Q: What does HSE06 hybrid DFT give for a S$_\text{O}$ center (3-fold site) in M-fergusonite lutetium niobate (1 out of 16)?
A: The energy of substitution is 4.33 eV.